Task: estimate the DD-PBE0 on HSE06 geometries result for Se substituting for O (Se_O) in alpha-Al₂O₃ (charge +1, spin 1/2, about C2 symmetry, nucleus: Al with 5 O at 1.75 to 2.11 Å and 1 Se at 2.18 Å, 2.18 Å from the atom with the most spin, mean of 2 alike) (remark: this charge is never the stable one).
Answer: ²⁷Al CQ -12.9 MHz and Voronoi spin population of the atom -0.002 electrons

Task: estimate the DD-PBE0 on HSE06 geometries result for Ag on Al's site in wurtzite AlN in P63mc (charge +1, spin 3/2, about C3v symmetry, nucleus: Al with 4 N at 1.87 to 1.89 Å, 3.17 Å from the atom with the most spin, mean of 6 alike).
Answer: ²⁷Al CQ -2.99 MHz and Voronoi spin population of the atom 0.003 electrons